We ran N12 on rhodium on the gold site in beta-AuTi3 (Pm-3n, #223) (1 in 8) and found that its density of states within about 0.4 eV of the Fermi level is 1.195 states/eV per atom.

We ran HISS on a neutral nickel antisite on the palladium site in NiPdHf2Si4 (Pm, #6) (32-atom cell) and found that its density of states within about 0.4 eV of the Fermi level is 0.350 states/eV per atom.